Relaxed structures from a DFT study of these cases:
- a 2-atom Re cluster on bare θ-TaN(0001), ending in Ta
- a single Re adatom on bare θ-TaN(0001), ending in Ta
- a 3-atom Re cluster on bare θ-TaN(0001), ending in Ta
- a 4-atom Re cluster on bare θ-TaN(0001), ending in Ta
- a 5-atom Re cluster on bare θ-TaN(0001), ending in Ta
- a 6-atom Re cluster on bare θ-TaN(0001), ending in Ta

They can include metastable forms and reference structures, such as a clean host or a free molecule. Learned potentials proposed many of the starting structures, and made any amorphous part.

A slab (N36Re5Ta48), relaxed in RPBE with the first 36 atoms held:
89
Lattice="10.1499 0 0 -5.0749 8.79 0 0 0 27.1" pbc="T T F"
Ta 0 0 2
Ta 5.075 0 2
Ta 2.537 1.465 2
Ta 7.612 1.465 2
Ta 0 2.93 2
Ta 5.075 2.93 2
Ta -2.538 4.395 2
Ta 2.537 4.395 2
Ta 0 5.86 2
Ta 5.075 5.86 2
Ta -2.538 7.325 2
Ta 2.537 7.325 2
N 3.383 0 3.44
N 8.458 0 3.44
N 0.846 1.465 3.44
N 5.921 1.465 3.44
N -1.692 2.93 3.44
N 3.383 2.93 3.44
N 0.846 4.395 3.44
N 5.921 4.395 3.44
N -1.692 5.86 3.44
N 3.383 5.86 3.44
N -4.229 7.325 3.44
N 0.846 7.325 3.44
Ta 0 0 4.88
Ta 5.075 0 4.88
Ta 2.537 1.465 4.88
Ta 7.612 1.465 4.88
Ta 0 2.93 4.88
Ta 5.075 2.93 4.88
Ta -2.538 4.395 4.88
Ta 2.537 4.395 4.88
Ta 0 5.86 4.88
Ta 5.075 5.86 4.88
Ta -2.538 7.325 4.88
Ta 2.537 7.325 4.88
N 8.459 0.007 6.345
N 0.844 1.466 6.343
N 5.923 1.464 6.346
N 3.386 2.928 6.34
N 0.842 4.393 6.342
N 5.925 4.393 6.346
N 3.381 5.859 6.336
N -4.227 7.329 6.341
N 0.842 7.324 6.34
N -1.69 8.788 6.341
N -1.695 2.934 6.351
N -1.694 5.855 6.351
Ta 0.006 0.004 7.812
Ta 5.077 -0.001 7.812
Ta 2.541 1.464 7.803
Ta 7.618 1.47 7.824
Ta -0.004 2.932 7.819
Ta 5.08 2.926 7.812
Ta 2.533 4.388 7.8
Ta 7.609 4.395 7.84
Ta -0.006 5.855 7.814
Ta 5.073 5.864 7.795
Ta -2.537 7.326 7.811
Ta 2.533 7.33 7.793
N 3.401 0.019 9.236
N 0.853 1.489 9.246
N 3.387 2.902 9.226
N 0.852 4.374 9.242
N 3.353 5.86 9.2
N -4.225 7.324 9.236
N 0.839 7.33 9.225
N 8.464 0.015 9.257
N 5.942 1.439 9.257
N -1.69 2.939 9.288
N 5.889 4.406 9.273
N -1.682 5.855 9.281
Ta 2.556 1.454 10.718
Ta -0.01 2.918 10.749
Ta 5.074 2.886 10.731
Ta 2.528 4.325 10.732
Ta 4.974 5.858 10.683
Ta 2.512 7.351 10.703
Ta 0.031 0.027 10.763
Ta 7.607 1.472 10.77
Ta 0.03 5.843 10.755
Ta -2.504 7.345 10.75
Ta 0.009 8.768 10.754
Ta -2.554 4.436 10.878
Re -1.576 6.015 12.744
Re 4.86 4.525 12.838
Re 2.791 5.852 12.806
Re 6.104 6.702 12.899
Re 3.979 8.041 12.886

A slab (N36Re5Ta48, net moment 4 μB), relaxed in r2SCAN+rVV10 with the first 36 atoms held:
89
Lattice="10.1499 0 0 -5.0749 8.79 0 0 0 27.1" pbc="T T F"
Ta 0 0 2
Ta 5.075 0 2
Ta 2.537 1.465 2
Ta 7.612 1.465 2
Ta 0 2.93 2
Ta 5.075 2.93 2
Ta -2.538 4.395 2
Ta 2.537 4.395 2
Ta 0 5.86 2
Ta 5.075 5.86 2
Ta -2.538 7.325 2
Ta 2.537 7.325 2
N 3.383 0 3.44
N 8.458 0 3.44
N 0.846 1.465 3.44
N 5.921 1.465 3.44
N -1.692 2.93 3.44
N 3.383 2.93 3.44
N 0.846 4.395 3.44
N 5.921 4.395 3.44
N -1.692 5.86 3.44
N 3.383 5.86 3.44
N -4.229 7.325 3.44
N 0.846 7.325 3.44
Ta 0 0 4.88
Ta 5.075 0 4.88
Ta 2.537 1.465 4.88
Ta 7.612 1.465 4.88
Ta 0 2.93 4.88
Ta 5.075 2.93 4.88
Ta -2.538 4.395 4.88
Ta 2.537 4.395 4.88
Ta 0 5.86 4.88
Ta 5.075 5.86 4.88
Ta -2.538 7.325 4.88
Ta 2.537 7.325 4.88
N 3.385 0.004 6.324
N 0.848 1.467 6.324
N 5.916 1.465 6.324
N -1.689 2.934 6.317
N 3.383 2.93 6.33
N 0.85 4.396 6.326
N 5.918 4.394 6.324
N -1.691 5.859 6.319
N 3.38 5.857 6.326
N 0.847 7.323 6.326
N 5.916 7.325 6.317
N 3.384 8.789 6.319
Ta 7.612 1.469 7.749
Ta -2.541 7.327 7.749
Ta -0.002 0.004 7.76
Ta 5.074 0.001 7.772
Ta 2.538 1.467 7.78
Ta 0.006 2.935 7.766
Ta 5.073 2.93 7.78
Ta 2.54 4.39 7.79
Ta 7.609 4.398 7.76
Ta 0.002 5.856 7.771
Ta 5.067 5.857 7.766
Ta 2.539 7.321 7.771
N 3.384 0.007 9.183
N 8.479 0.005 9.159
N 0.832 1.469 9.183
N 5.914 1.468 9.183
N 3.384 2.928 9.235
N -1.672 2.968 9.154
N 0.859 4.387 9.204
N 5.924 4.409 9.183
N -1.706 5.845 9.159
N 3.383 5.845 9.204
N 0.858 7.304 9.187
N 5.878 7.327 9.154
Ta 7.661 1.516 10.557
Ta -2.606 7.308 10.557
Ta 0.012 0.011 10.657
Ta 2.521 1.429 10.683
Ta 0.015 2.927 10.656
Ta 5.114 2.926 10.683
Ta 2.542 4.387 10.708
Ta 7.597 4.39 10.657
Ta -0.054 5.819 10.674
Ta 5.07 5.845 10.656
Ta 2.6 7.351 10.674
Ta 0.056 8.692 10.699
Re 6.647 0.732 12.732
Re 0.976 7.099 12.732
Re -1.42 7.794 12.732
Re 4.192 1.528 12.806
Re 0.01 8.772 14.418

A slab (N36Re5Ta48), relaxed in RPBE with the first 36 atoms held:
89
Lattice="10.1499 0 0 -5.0749 8.79 0 0 0 27.1" pbc="T T F"
Ta 0 0 2
Ta 5.075 0 2
Ta 2.537 1.465 2
Ta 7.612 1.465 2
Ta 0 2.93 2
Ta 5.075 2.93 2
Ta -2.538 4.395 2
Ta 2.537 4.395 2
Ta 0 5.86 2
Ta 5.075 5.86 2
Ta -2.538 7.325 2
Ta 2.537 7.325 2
N 3.383 0 3.44
N 8.458 0 3.44
N 0.846 1.465 3.44
N 5.921 1.465 3.44
N -1.692 2.93 3.44
N 3.383 2.93 3.44
N 0.846 4.395 3.44
N 5.921 4.395 3.44
N -1.692 5.86 3.44
N 3.383 5.86 3.44
N -4.229 7.325 3.44
N 0.846 7.325 3.44
Ta 0 0 4.88
Ta 5.075 0 4.88
Ta 2.537 1.465 4.88
Ta 7.612 1.465 4.88
Ta 0 2.93 4.88
Ta 5.075 2.93 4.88
Ta -2.538 4.395 4.88
Ta 2.537 4.395 4.88
Ta 0 5.86 4.88
Ta 5.075 5.86 4.88
Ta -2.538 7.325 4.88
Ta 2.537 7.325 4.88
N 3.385 0.004 6.345
N 0.848 1.467 6.346
N 5.916 1.465 6.345
N -1.69 2.933 6.339
N 0.849 4.396 6.348
N 5.918 4.394 6.346
N -1.69 5.859 6.341
N 3.38 5.857 6.348
N 0.846 7.324 6.349
N 5.917 7.324 6.339
N 3.383 8.788 6.341
N 3.383 2.93 6.351
Ta -0.002 0.004 7.803
Ta 5.074 0.001 7.819
Ta 2.538 1.467 7.824
Ta 7.611 1.468 7.792
Ta 0.006 2.935 7.809
Ta 5.073 2.93 7.824
Ta -2.54 4.398 7.803
Ta 2.54 4.391 7.833
Ta 0.003 5.858 7.816
Ta 5.067 5.857 7.809
Ta -2.54 7.327 7.792
Ta 2.537 7.321 7.816
N 3.384 0.005 9.248
N 8.478 0.003 9.224
N 0.833 1.468 9.249
N 5.915 1.467 9.248
N -1.673 2.967 9.22
N 5.924 4.407 9.249
N -1.705 5.844 9.224
N 5.879 7.327 9.22
N 3.384 2.928 9.301
N 0.859 4.388 9.271
N 3.383 5.845 9.271
N 0.855 7.309 9.261
Ta 7.658 1.508 10.641
Ta -2.597 7.307 10.641
Ta 0.008 0.005 10.739
Ta 0.015 2.927 10.738
Ta 7.603 4.39 10.739
Ta 5.07 5.846 10.738
Ta 2.525 1.432 10.768
Ta 5.11 2.925 10.769
Ta 2.542 4.388 10.792
Ta -0.048 5.826 10.762
Ta 2.591 7.35 10.762
Ta 0.045 8.71 10.805
Re 6.644 0.771 12.885
Re 0.965 7.118 12.877
Re -1.453 7.816 12.885
Re 4.172 1.563 12.952
Re 5.071 0.006 14.598

A slab (N36Re6Ta48), relaxed in PBEsol with the first 36 atoms held:
90
Lattice="10.1499 0 0 -5.0749 8.79 0 0 0 27.1" pbc="T T F"
Ta 0 0 2
Ta 5.075 0 2
Ta 2.537 1.465 2
Ta 7.612 1.465 2
Ta 0 2.93 2
Ta 5.075 2.93 2
Ta -2.538 4.395 2
Ta 2.537 4.395 2
Ta 0 5.86 2
Ta 5.075 5.86 2
Ta -2.538 7.325 2
Ta 2.537 7.325 2
N 3.383 0 3.44
N 8.458 0 3.44
N 0.846 1.465 3.44
N 5.921 1.465 3.44
N -1.692 2.93 3.44
N 3.383 2.93 3.44
N 0.846 4.395 3.44
N 5.921 4.395 3.44
N -1.692 5.86 3.44
N 3.383 5.86 3.44
N -4.229 7.325 3.44
N 0.846 7.325 3.44
Ta 0 0 4.88
Ta 5.075 0 4.88
Ta 2.537 1.465 4.88
Ta 7.612 1.465 4.88
Ta 0 2.93 4.88
Ta 5.075 2.93 4.88
Ta -2.538 4.395 4.88
Ta 2.537 4.395 4.88
Ta 0 5.86 4.88
Ta 5.075 5.86 4.88
Ta -2.538 7.325 4.88
Ta 2.537 7.325 4.88
N 3.388 0 6.315
N 0.845 1.468 6.312
N 5.921 1.461 6.318
N 3.382 2.937 6.313
N 8.457 2.925 6.313
N 0.846 4.4 6.318
N 5.917 4.395 6.311
N -1.688 5.859 6.314
N 3.38 5.864 6.322
N 0.849 7.325 6.327
N 5.919 7.322 6.311
N 3.379 8.785 6.322
Ta 2.544 1.473 7.74
Ta 5.074 2.93 7.748
Ta 7.612 4.385 7.741
Ta -2.535 7.322 7.74
Ta -5.072 8.788 7.741
Ta 5.074 0 7.77
Ta 7.608 1.458 7.764
Ta 0 2.936 7.75
Ta 2.537 4.406 7.764
Ta 0.004 5.86 7.768
Ta 5.069 5.855 7.754
Ta 2.536 7.328 7.786
N 0.857 1.505 9.134
N 8.453 2.908 9.137
N 3.397 2.963 9.149
N 5.916 4.366 9.135
N -1.69 5.846 9.149
N 5.915 7.312 9.146
N 3.39 0.011 9.156
N 5.904 1.469 9.162
N 0.85 4.4 9.168
N 3.371 5.874 9.203
N 0.851 7.325 9.229
N 3.387 8.786 9.197
Ta 0.055 0.068 10.586
Ta 2.536 1.565 10.596
Ta 5.067 2.925 10.613
Ta -0.053 2.974 10.638
Ta 7.584 4.341 10.584
Ta 2.508 4.431 10.645
Ta 5.096 5.817 10.635
Ta -2.575 7.295 10.585
Ta 5.044 0.026 10.67
Ta 7.59 1.431 10.659
Ta -0.036 5.846 10.67
Ta 2.542 7.322 10.712
Re 9.177 0.657 12.731
Re 1.088 1.99 12.718
Re -2.367 5.857 12.681
Re 5.473 7.313 12.685
Re -2.61 8.719 12.671
Re -0.479 7.332 12.763

A slab (N36Re6Ta48), relaxed in PBEsol with the first 36 atoms held:
90
Lattice="10.1499 0 0 -5.0749 8.79 0 0 0 27.1" pbc="T T F"
Ta 0 0 2
Ta 5.075 0 2
Ta 2.537 1.465 2
Ta 7.612 1.465 2
Ta 0 2.93 2
Ta 5.075 2.93 2
Ta -2.538 4.395 2
Ta 2.537 4.395 2
Ta 0 5.86 2
Ta 5.075 5.86 2
Ta -2.538 7.325 2
Ta 2.537 7.325 2
N 3.383 0 3.44
N 8.458 0 3.44
N 0.846 1.465 3.44
N 5.921 1.465 3.44
N -1.692 2.93 3.44
N 3.383 2.93 3.44
N 0.846 4.395 3.44
N 5.921 4.395 3.44
N -1.692 5.86 3.44
N 3.383 5.86 3.44
N -4.229 7.325 3.44
N 0.846 7.325 3.44
Ta 0 0 4.88
Ta 5.075 0 4.88
Ta 2.537 1.465 4.88
Ta 7.612 1.465 4.88
Ta 0 2.93 4.88
Ta 5.075 2.93 4.88
Ta -2.538 4.395 4.88
Ta 2.537 4.395 4.88
Ta 0 5.86 4.88
Ta 5.075 5.86 4.88
Ta -2.538 7.325 4.88
Ta 2.537 7.325 4.88
N 3.385 0.005 6.318
N 8.456 0.004 6.316
N 0.85 1.468 6.316
N 5.919 1.468 6.321
N 3.384 2.928 6.323
N 8.458 2.928 6.319
N 0.847 4.392 6.316
N 5.918 4.39 6.317
N -1.69 5.855 6.313
N 3.38 5.859 6.315
N -4.23 7.326 6.307
N 0.844 7.326 6.314
Ta 0.001 0.007 7.743
Ta 5.071 5.861 7.742
Ta -2.535 7.324 7.734
Ta 2.532 7.327 7.749
Ta 5.076 0.007 7.762
Ta 2.542 1.468 7.772
Ta 7.61 1.467 7.767
Ta 0.004 2.929 7.76
Ta 5.073 2.932 7.776
Ta 2.536 4.387 7.758
Ta 7.611 4.386 7.751
Ta 0.001 5.858 7.753
N -1.667 5.831 9.136
N -4.222 7.347 9.115
N 0.839 7.332 9.144
N 8.453 0.011 9.173
N 0.859 1.489 9.166
N 5.921 1.491 9.188
N 3.393 2.912 9.195
N 8.471 2.906 9.165
N 0.827 4.388 9.166
N 5.899 4.401 9.185
N 3.379 5.855 9.15
N -1.684 8.788 9.186
Ta 0.035 0.04 10.596
Ta 5.104 0.021 10.633
Ta 0.003 2.916 10.641
Ta 7.617 4.346 10.625
Ta 2.528 4.402 10.625
Ta 0.043 5.846 10.645
Ta 5.062 5.927 10.598
Ta -2.487 7.259 10.57
Ta 2.505 7.326 10.62
Ta 2.564 1.438 10.687
Ta 7.613 1.456 10.66
Ta 5.067 2.939 10.685
Re -1.515 5.436 12.674
Re 3.597 5.617 12.681
Re -1.439 7.903 12.684
Re 3.794 8.091 12.659
Re 6.154 5.209 12.779
Re -3.931 7.595 12.837

A slab (N36Re6Ta48), relaxed in PBEsol with the first 36 atoms held:
90
Lattice="10.1499 0 0 -5.0749 8.79 0 0 0 27.1" pbc="T T F"
Ta 0 0 2
Ta 5.075 0 2
Ta 2.537 1.465 2
Ta 7.612 1.465 2
Ta 0 2.93 2
Ta 5.075 2.93 2
Ta -2.538 4.395 2
Ta 2.537 4.395 2
Ta 0 5.86 2
Ta 5.075 5.86 2
Ta -2.538 7.325 2
Ta 2.537 7.325 2
N 3.383 0 3.44
N 8.458 0 3.44
N 0.846 1.465 3.44
N 5.921 1.465 3.44
N -1.692 2.93 3.44
N 3.383 2.93 3.44
N 0.846 4.395 3.44
N 5.921 4.395 3.44
N -1.692 5.86 3.44
N 3.383 5.86 3.44
N -4.229 7.325 3.44
N 0.846 7.325 3.44
Ta 0 0 4.88
Ta 5.075 0 4.88
Ta 2.537 1.465 4.88
Ta 7.612 1.465 4.88
Ta 0 2.93 4.88
Ta 5.075 2.93 4.88
Ta -2.538 4.395 4.88
Ta 2.537 4.395 4.88
Ta 0 5.86 4.88
Ta 5.075 5.86 4.88
Ta -2.538 7.325 4.88
Ta 2.537 7.325 4.88
N 3.388 0.001 6.316
N 8.456 0.002 6.313
N 0.847 1.464 6.312
N 5.918 1.467 6.322
N 3.386 2.933 6.322
N 8.456 2.931 6.314
N 0.847 4.397 6.318
N 5.92 4.388 6.317
N -1.693 5.859 6.316
N 3.379 5.857 6.314
N -4.226 7.325 6.308
N 0.843 7.326 6.319
Ta 0 0.001 7.741
Ta -0.001 2.929 7.744
Ta 5.073 5.859 7.738
Ta 2.547 1.466 7.75
Ta 7.608 1.47 7.758
Ta 5.074 2.928 7.776
Ta 2.533 4.396 7.769
Ta 7.607 4.391 7.758
Ta -0.006 5.862 7.759
Ta -2.532 7.326 7.752
Ta 2.536 7.327 7.751
Ta 0.002 8.789 7.772
N 8.452 0.025 9.137
N 0.847 1.435 9.141
N 3.375 5.864 9.149
N -4.2 7.338 9.126
N 5.927 1.462 9.204
N 3.394 2.945 9.188
N 8.439 2.934 9.164
N 0.822 4.399 9.166
N 5.931 4.381 9.162
N -1.725 5.861 9.161
N 0.848 7.328 9.191
N -1.67 8.765 9.166
Ta 5.091 5.879 10.53
Ta 2.574 1.447 10.608
Ta 7.61 1.44 10.63
Ta 0.007 2.853 10.588
Ta 7.617 4.385 10.641
Ta -0.078 5.859 10.62
Ta -2.541 7.322 10.637
Ta 2.589 7.363 10.609
Ta 5.084 8.753 10.612
Ta 5.08 2.959 10.698
Ta 2.474 4.383 10.714
Ta 0.05 8.782 10.668
Re 1.071 1.341 12.604
Re 3.9 5.326 12.731
Re 1.508 6.253 12.698
Re 3.008 2.949 12.891
Re 0.668 3.92 12.867
Re 2.364 4.707 14.464

A slab (N36Re6Ta48, net moment 4 μB), relaxed in r2SCAN+rVV10 with the first 36 atoms held:
90
Lattice="10.1499 0 0 -5.0749 8.79 0 0 0 27.1" pbc="T T F"
Ta 0 0 2
Ta 5.075 0 2
Ta 2.537 1.465 2
Ta 7.612 1.465 2
Ta 0 2.93 2
Ta 5.075 2.93 2
Ta -2.538 4.395 2
Ta 2.537 4.395 2
Ta 0 5.86 2
Ta 5.075 5.86 2
Ta -2.538 7.325 2
Ta 2.537 7.325 2
N 3.383 0 3.44
N 8.458 0 3.44
N 0.846 1.465 3.44
N 5.921 1.465 3.44
N -1.692 2.93 3.44
N 3.383 2.93 3.44
N 0.846 4.395 3.44
N 5.921 4.395 3.44
N -1.692 5.86 3.44
N 3.383 5.86 3.44
N -4.229 7.325 3.44
N 0.846 7.325 3.44
Ta 0 0 4.88
Ta 5.075 0 4.88
Ta 2.537 1.465 4.88
Ta 7.612 1.465 4.88
Ta 0 2.93 4.88
Ta 5.075 2.93 4.88
Ta -2.538 4.395 4.88
Ta 2.537 4.395 4.88
Ta 0 5.86 4.88
Ta 5.075 5.86 4.88
Ta -2.538 7.325 4.88
Ta 2.537 7.325 4.88
N 3.387 0 6.322
N 0.845 1.468 6.319
N 5.921 1.462 6.325
N 3.383 2.936 6.319
N 8.457 2.925 6.32
N 0.847 4.4 6.324
N 5.918 4.395 6.318
N -1.688 5.859 6.321
N 3.38 5.865 6.328
N 0.849 7.325 6.334
N 5.918 7.322 6.319
N 3.379 8.786 6.329
Ta 5.074 -0.001 7.781
Ta 2.543 1.472 7.751
Ta 7.608 1.458 7.775
Ta 0.001 2.935 7.762
Ta 5.075 2.93 7.758
Ta 2.538 4.405 7.775
Ta 7.613 4.385 7.752
Ta 0.003 5.861 7.779
Ta 5.069 5.856 7.766
Ta -2.536 7.322 7.752
Ta 2.536 7.328 7.798
Ta -5.072 8.788 7.754
N 3.388 0.007 9.179
N 0.857 1.502 9.155
N 5.903 1.468 9.178
N 8.455 2.906 9.153
N 3.396 2.962 9.165
N 0.852 4.4 9.185
N 5.917 4.366 9.153
N -1.689 5.846 9.171
N 3.372 5.876 9.222
N 0.848 7.325 9.247
N 5.917 7.314 9.17
N 3.387 8.786 9.219
Ta 0.052 0.068 10.615
Ta 2.54 1.566 10.621
Ta 5.066 2.923 10.64
Ta 7.584 4.338 10.606
Ta -2.574 7.287 10.615
Ta 5.048 0.027 10.694
Ta 7.584 1.434 10.686
Ta -0.052 2.975 10.666
Ta 2.508 4.433 10.674
Ta -0.033 5.844 10.695
Ta 5.095 5.812 10.663
Ta 2.54 7.321 10.742
Re 1.114 2.021 12.748
Re -2.365 5.847 12.71
Re 5.46 7.311 12.71
Re -2.618 8.719 12.696
Re 9.202 0.689 12.76
Re -0.474 7.332 12.791

A slab (N36Re6Ta48), relaxed in RPBE with the first 36 atoms held:
90
Lattice="10.1499 0 0 -5.0749 8.79 0 0 0 27.1" pbc="T T F"
Ta 0 0 2
Ta 5.075 0 2
Ta 2.537 1.465 2
Ta 7.612 1.465 2
Ta 0 2.93 2
Ta 5.075 2.93 2
Ta -2.538 4.395 2
Ta 2.537 4.395 2
Ta 0 5.86 2
Ta 5.075 5.86 2
Ta -2.538 7.325 2
Ta 2.537 7.325 2
N 3.383 0 3.44
N 8.458 0 3.44
N 0.846 1.465 3.44
N 5.921 1.465 3.44
N -1.692 2.93 3.44
N 3.383 2.93 3.44
N 0.846 4.395 3.44
N 5.921 4.395 3.44
N -1.692 5.86 3.44
N 3.383 5.86 3.44
N -4.229 7.325 3.44
N 0.846 7.325 3.44
Ta 0 0 4.88
Ta 5.075 0 4.88
Ta 2.537 1.465 4.88
Ta 7.612 1.465 4.88
Ta 0 2.93 4.88
Ta 5.075 2.93 4.88
Ta -2.538 4.395 4.88
Ta 2.537 4.395 4.88
Ta 0 5.86 4.88
Ta 5.075 5.86 4.88
Ta -2.538 7.325 4.88
Ta 2.537 7.325 4.88
N 3.387 0 6.344
N 0.845 1.467 6.341
N 5.921 1.461 6.347
N 3.382 2.935 6.341
N 8.457 2.925 6.342
N 0.846 4.399 6.346
N 5.918 4.395 6.34
N -1.689 5.859 6.343
N 3.381 5.864 6.35
N 5.919 7.323 6.341
N 0.848 7.325 6.354
N 3.38 8.786 6.35
Ta 5.074 0 7.825
Ta 2.542 1.471 7.796
Ta 7.609 1.458 7.819
Ta 0.001 2.934 7.806
Ta 5.074 2.93 7.801
Ta 2.537 4.404 7.817
Ta 7.612 4.386 7.796
Ta 0.003 5.861 7.822
Ta 5.069 5.856 7.81
Ta -2.536 7.323 7.799
Ta 2.536 7.328 7.84
Ta -5.072 8.788 7.801
N 3.388 0.009 9.245
N 0.854 1.5 9.224
N 5.906 1.468 9.246
N 8.453 2.91 9.221
N 3.395 2.96 9.232
N 5.915 4.369 9.219
N -1.691 5.848 9.237
N 5.918 7.314 9.24
N 0.85 4.4 9.252
N 3.372 5.873 9.287
N 0.85 7.325 9.313
N 3.389 8.786 9.286
Ta 0.047 0.06 10.71
Ta 2.542 1.559 10.708
Ta 5.067 2.926 10.72
Ta 7.587 4.342 10.693
Ta -2.564 7.296 10.709
Ta 5.051 0.024 10.784
Ta 7.588 1.438 10.772
Ta -0.047 2.97 10.754
Ta 2.51 4.43 10.754
Ta -0.028 5.846 10.781
Ta 5.092 5.823 10.751
Ta 2.545 7.319 10.824
Re -2.336 5.833 12.846
Re -2.588 8.725 12.84
Re 9.194 0.69 12.9
Re 1.121 2.037 12.888
Re -0.43 7.33 12.932
Re 5.479 7.305 12.861

A slab (N36Re6Ta48, net moment 3.7 μB), relaxed in r2SCAN+rVV10 with the first 36 atoms held:
90
Lattice="10.1499 0 0 -5.0749 8.79 0 0 0 27.1" pbc="T T F"
Ta 0 0 2
Ta 5.075 0 2
Ta 2.537 1.465 2
Ta 7.612 1.465 2
Ta 0 2.93 2
Ta 5.075 2.93 2
Ta -2.538 4.395 2
Ta 2.537 4.395 2
Ta 0 5.86 2
Ta 5.075 5.86 2
Ta -2.538 7.325 2
Ta 2.537 7.325 2
N 3.383 0 3.44
N 8.458 0 3.44
N 0.846 1.465 3.44
N 5.921 1.465 3.44
N -1.692 2.93 3.44
N 3.383 2.93 3.44
N 0.846 4.395 3.44
N 5.921 4.395 3.44
N -1.692 5.86 3.44
N 3.383 5.86 3.44
N -4.229 7.325 3.44
N 0.846 7.325 3.44
Ta 0 0 4.88
Ta 5.075 0 4.88
Ta 2.537 1.465 4.88
Ta 7.612 1.465 4.88
Ta 0 2.93 4.88
Ta 5.075 2.93 4.88
Ta -2.538 4.395 4.88
Ta 2.537 4.395 4.88
Ta 0 5.86 4.88
Ta 5.075 5.86 4.88
Ta -2.538 7.325 4.88
Ta 2.537 7.325 4.88
N 3.388 0 6.322
N 8.456 0.002 6.319
N 0.847 1.464 6.319
N 5.919 1.467 6.328
N 3.386 2.933 6.329
N 8.456 2.931 6.32
N 0.847 4.397 6.325
N 5.921 4.389 6.323
N -1.693 5.859 6.323
N 3.379 5.857 6.32
N -4.226 7.325 6.314
N 0.844 7.326 6.325
Ta 5.073 5.859 7.749
Ta 0 0.001 7.751
Ta 2.546 1.467 7.761
Ta 7.608 1.47 7.769
Ta 0 2.93 7.757
Ta 5.075 2.928 7.789
Ta 2.533 4.397 7.781
Ta 7.607 4.391 7.771
Ta -0.005 5.861 7.772
Ta -2.533 7.326 7.764
Ta 2.535 7.326 7.762
Ta 0.002 8.789 7.783
N -4.201 7.339 9.142
N 8.451 0.022 9.151
N 0.846 1.436 9.159
N 5.928 1.46 9.22
N 3.396 2.945 9.207
N 8.441 2.934 9.184
N 0.824 4.401 9.19
N 5.93 4.383 9.182
N -1.724 5.861 9.18
N 3.374 5.864 9.17
N 0.847 7.329 9.211
N -1.672 8.766 9.183
Ta 2.575 1.446 10.631
Ta 0.01 2.849 10.617
Ta -0.08 5.862 10.649
Ta 5.092 5.88 10.552
Ta 2.59 7.365 10.634
Ta 5.077 8.751 10.635
Ta 7.612 1.438 10.657
Ta 5.082 2.954 10.731
Ta -2.531 4.387 10.671
Ta 2.476 4.376 10.742
Ta -2.543 7.321 10.67
Ta 0.049 8.787 10.694
Re 1.089 1.312 12.635
Re 1.505 6.255 12.727
Re 3.902 5.319 12.757
Re 3.011 2.944 12.921
Re 0.672 3.913 12.904
Re 2.367 4.705 14.495

A slab (N36Re6Ta48), relaxed in RPBE with the first 36 atoms held:
90
Lattice="10.1499 0 0 -5.0749 8.79 0 0 0 27.1" pbc="T T F"
Ta 0 0 2
Ta 5.075 0 2
Ta 2.537 1.465 2
Ta 7.612 1.465 2
Ta 0 2.93 2
Ta 5.075 2.93 2
Ta -2.538 4.395 2
Ta 2.537 4.395 2
Ta 0 5.86 2
Ta 5.075 5.86 2
Ta -2.538 7.325 2
Ta 2.537 7.325 2
N 3.383 0 3.44
N 8.458 0 3.44
N 0.846 1.465 3.44
N 5.921 1.465 3.44
N -1.692 2.93 3.44
N 3.383 2.93 3.44
N 0.846 4.395 3.44
N 5.921 4.395 3.44
N -1.692 5.86 3.44
N 3.383 5.86 3.44
N -4.229 7.325 3.44
N 0.846 7.325 3.44
Ta 0 0 4.88
Ta 5.075 0 4.88
Ta 2.537 1.465 4.88
Ta 7.612 1.465 4.88
Ta 0 2.93 4.88
Ta 5.075 2.93 4.88
Ta -2.538 4.395 4.88
Ta 2.537 4.395 4.88
Ta 0 5.86 4.88
Ta 5.075 5.86 4.88
Ta -2.538 7.325 4.88
Ta 2.537 7.325 4.88
N 3.387 0.001 6.345
N 8.456 0.002 6.341
N 0.847 1.465 6.341
N 5.918 1.467 6.35
N 8.457 2.931 6.342
N 0.847 4.397 6.347
N 5.92 4.389 6.345
N -1.692 5.859 6.344
N 3.379 5.857 6.342
N -4.226 7.325 6.336
N 0.843 7.326 6.346
N 3.386 2.932 6.351
Ta 0.001 0.002 7.795
Ta 2.546 1.467 7.808
Ta 7.608 1.469 7.812
Ta 0 2.93 7.802
Ta 5.074 2.928 7.831
Ta 2.533 4.396 7.827
Ta 7.608 4.391 7.813
Ta -0.004 5.861 7.816
Ta 5.073 5.859 7.792
Ta -2.532 7.326 7.807
Ta 2.535 7.326 7.806
Ta 0.001 8.789 7.827
N 8.451 0.021 9.219
N 0.847 1.438 9.23
N 8.442 2.934 9.248
N 5.932 4.382 9.244
N -1.721 5.862 9.247
N 3.377 5.864 9.233
N -4.204 7.337 9.208
N 5.927 1.462 9.288
N 3.393 2.946 9.278
N 0.825 4.398 9.256
N 0.847 7.328 9.277
N -1.673 8.768 9.251
Ta 5.092 5.875 10.637
Ta 2.573 1.448 10.727
Ta 7.609 1.441 10.739
Ta 0.005 2.857 10.707
Ta -0.075 5.861 10.736
Ta 2.585 7.362 10.721
Ta 5.078 8.751 10.722
Ta 5.082 2.956 10.814
Ta -2.532 4.384 10.752
Ta 2.479 4.389 10.843
Ta -2.541 7.322 10.751
Ta 0.045 8.786 10.78
Re 1.077 1.307 12.767
Re 3.911 5.355 12.902
Re 1.492 6.28 12.868
Re 0.653 3.918 13.04
Re 3.017 2.952 13.065
Re 2.365 4.722 14.665
